DFT results

PbSi3Ge4 (Pm)
functional: PBE
calculated band gap: 0.00 eV

nickel, -2.25% uniaxial strain along [110]
functional: r2SCAN
calculated band gap: 0.00 eV
expt.: unstrained Ni (Fm-3m): band gap = 0 eV (a metal, no gap)

GeSi7 (Pmm2)
functional: PET-OMAD-S (machine-learned potential)
average volume per atom: 20.3 Å3/atom

Ga4S2SeTe (P3m1, no. 156), +1.6% biaxial strain in the (0001) plane
functional: GW (G0W0@PBE)
calculated minimum direct energy gap: 1.202 eV

ordered In0.5Al0.5P (P-4m2, no. 115)
functional: revTPSS
harmonic average of the effective mass of holes over crystal directions: 0.262 m_0

ordered W0.5Mo0.5Te2, two-dimensional (2D) nanosheet
functional: PBEsol
harmonic average of the effective mass of holes over crystal directions: 0.548 m_0

LaO6Pb2Ta (C2/m, no. 12), +1.5% biaxial strain in the (001) plane
functional: MACE-MPA-0 (machine-learned potential)
ΔE vs. the undeformed cell: 2.803 meV per atom
mean in-plane stress σ_∥ (positive = tensile): 1.831 GPa

BiGeSbTe4 (I-4m2, no. 119)
functional: PBE
lattice constant a: 6.184 angstrom
cell parameter along the c axis: 12.15 angstrom
D_calc: 6.530 g/cm^3
mean NN distance: 3.050 angstrom
minimum first-shell coordination distance d_min of Sb: 3.082 angstrom
longest Sb–X distance (X = first-shell neighbor): 3.093 angstrom